DFT (PBEsol) predicts that HfPdZr (P4/nmm) has a density of 10.88 g/cm³, an energy above competing phases of 41 meV/atom and a states at Fermi level of 0.72 per eV per atom.
r2SCAN+rVV10 gives Ge₃Li₆Pd₄Pt₄Rh₄Si₃ (C2/m) a density of 10.57 g/cm³, an energy above competing phases of 27 meV/atom, a cohesive energy of 4.93 eV/atom and a states at Fermi level of 0.22 per eV per atom.